First-principles data

Within rev-vdW-DF2, KGaO2 [I-42d] is found to have a formation energy of -2.0 eV/atom.
Within DFT (r2SCAN), Sc$_2$Zr$_3$Hg$_4$B$_8$ [P$\bar{3}$m1] is found to have a formation energy of -0.8 eV/atom.
IrAlSi [F-43m] was studied in DFT (r2SCAN), where its formation energy equals -0.7 eV/atom.
BaAg$_2$GeS$_4$ [Ama2] was studied in r²SCAN+rVV10, where its formation energy equals -0.9 eV/atom.